hexagonal lanthanum sesquioxide, pair made of a hydrogen interstitial defect and a strontium-for-lanthanum substitution (Hᵢ–Sr_La), charge -1, spin 1/2, about Cs symmetry, nucleus: La with 7 O at 2.35 to 2.74 Å, 4.84 Å from the atom with the most spin, mean of 2 alike by PBEsol on HSE06 geometries (remark: this charge is never the stable one; the isotropic part lacks core polarization) => ¹³⁹La Fermi contact hyperfine coupling 23.2 MHz, anisotropic ¹³⁹La hyperfine coupling constant b (A∥ = a + 2b) 4.25 MHz